First-principles data

At the r²SCAN+rVV10 level, Y$_4$SbPTe$_2$ in P2/m shows a C44 of 59.7 GPa, a C55 of 57.0 GPa, a C66 of 46.3 GPa, a C15 of -20.1 GPa, a C25 of 21.3 GPa and a C35 of -0.2 GPa.

At the r2SCAN meta-GGA level, RhMg$_3$ in P6$_3$cm shows a C11 of 114 GPa, a C12 of 58.9 GPa, a C13 of 42.2 GPa, a C33 of 124 GPa and a C44 of 25.4 GPa.

According to r2SCAN meta-GGA, metascolecite (CaAl$_2$Si$_3$O$_{10}$·2H$_2$O) has a C11 of 114 GPa, a C12 of 39.8 GPa, a C13 of 33.6 GPa, a C22 of 82.2 GPa, a C23 of 35.9 GPa and a C33 of 97.5 GPa.

According to r²SCAN+U, V$_2$Mn$_3$Co$_3$O$_{16}$ in P1 has a C24 of 1.5 GPa, a C25 of 2.0 GPa, a C26 of -7.8 GPa, a C34 of -4.1 GPa, a C35 of -2.6 GPa and a C36 of 0.6 GPa.

According to r2SCAN meta-GGA, Cu4AuGa in Pmmn has a C11 of 171 GPa, a C12 of 141 GPa, a C13 of 140 GPa, a C22 of 214 GPa, a C23 of 104 GPa and a C33 of 214 GPa.

At the r²SCAN+U level, Ni$_3$Mo$_2$O$_{11}$Te in C2/m shows a C44 of 46.0 GPa, a C55 of 47.5 GPa, a C66 of 71.5 GPa, a C15 of 15.4 GPa, a C25 of 8.7 GPa and a C35 of 13.6 GPa.

At the r2SCAN meta-GGA level, HfCrMn in Imma shows a C44 of 75.5 GPa, a C55 of 78.5 GPa and a C66 of 77.9 GPa.

According to r2SCAN meta-GGA, Pt$_4$RhW in Pmmm has a C44 of 154 GPa, a C55 of 89.5 GPa and a C66 of 153 GPa.

At the r2SCAN meta-GGA level, VAlMg$_2$O$_6$ in R3 shows a C15 of 4.5 GPa.

At the r2SCAN meta-GGA level, Zn$_3$Pt$_2$Sr$_3$ in Cmcm shows a C11 of 77.1 GPa, a C12 of 35.0 GPa, a C13 of 52.3 GPa, a C22 of 58.9 GPa, a C23 of 26.5 GPa and a C33 of 79.9 GPa.

According to r2SCAN meta-GGA, Ta$_7$Li$_3$O$_{19}$ in P6$_3$/m (remark: elastically unstable) has a C11 of 261 GPa, a C12 of 267 GPa, a C13 of 93.9 GPa, a C33 of 379 GPa and a C44 of 77.7 GPa.

According to r²SCAN+U, CrMgY$_2$O$_6$ in P-1 has a C11 of 234 GPa, a C12 of 130 GPa, a C13 of 122 GPa, a C22 of 329 GPa, a C23 of 107 GPa and a C33 of 243 GPa.